Calculated properties

PBEsol gives Ta2O5 in C2/m (+1.6% uniaxial strain along [001]) a me* of 0.72 mₑ.
rev-vdW-DF2 predicts that C16H4F10N4 in P-1 (at 2 GPa) has a me* of 2.55 mₑ.
HSE06+D3 gives CClN in Pmmn (at p = 1.5 GPa) a me* of 0.80 mₑ.
r2SCAN+D4 gives C10H10Cl6IN2P in C2/m a me* of 1.22 mₑ.
r2SCAN gives KHgTlCl6 in P312 a me* of 0.79 mₑ.
HSE12s predicts that a sheet of Ge2SeTe (-1.5% uniaxial strain along a shortest lattice vector) has a me* of 0.13 mₑ.
mBEEF gives ZrO2 in Pca21 (remark: doubtful) a me* of 1.36 mₑ.
MGGAC gives SnSi4O9 in C2 (remark: doubtful) a me* of 1.36 mₑ.
vdW-DF-C09 predicts that CsRb3S2 in P-4m2 has a me* of 0.32 mₑ.
r2SCAN predicts that BaMgF4 in Cmcm (+1% uniaxial strain parallel to [010]) has a me* of 0.51 mₑ.
TASK predicts that Sr3Mg2Ag2Sb4 in P-3m1 has a me* of 0.32 mₑ.
GLLB-SC gives a sheet of NbSe2Cl2 (-2% in-plane uniaxial strain perpendicular to the shortest lattice vector) a me* of 1.19 mₑ.
HLE17 gives wurtzite AlN (sheared by +2.25% between the [11-20] and [1-100] axes) a me* of 0.33 mₑ.
PBEsol predicts that Sn3PtS7Te in R3m (+2% uniaxial strain parallel to [0001]) has a me* of 0.91 mₑ.
mTASK predicts that ZnTe in R-3m (remark: doubtful) has a me* of 0.20 mₑ. In the lab, ZnTe (F-43m) shows an electron mass of 0.12 m_e (average weighted mass).
PBEsol predicts that ZnS in P63mc (at p = 10 GPa) has a me* of 0.19 mₑ. Measurements on ZnS (hexagonal (C6v)) at ambient pressure find an electron mass of 0.28 m_e (single crystal).
PBEsol gives Sc2S3 in Fddd (remark: doubtful) a me* of 0.41 mₑ.
PBEsol predicts that a sheet of ScSb3Se4Te2 (+2% in-plane uniaxial strain perpendicular to the shortest lattice vector) has a me* of 0.16 mₑ.
PBEsol predicts that NaAg2AlCl6 in R3 has a me* of 0.33 mₑ.
PBEsol gives rock-salt ZnO in Fm-3m a me* of 0.19 mₑ. As measured, ZnO (wurtzite, P63mc) has an electron mass of 0.28 m_e (isotropic).
rev-vdW-DF2+U gives Cu2ZnSiSSe3 in P1 a me* of 0.15 mₑ.
HSE06 predicts that SrAg2Se2 in C2/c has a me* of 0.20 mₑ.
r2SCAN predicts that BaLa2Nb2O9 in I4/mmm (+1% uniaxial strain along [100]) has a me* of 0.46 mₑ.
optB88-vdW predicts that Ge4H8N2S2 in C2/c has a me* of 0.62 mₑ.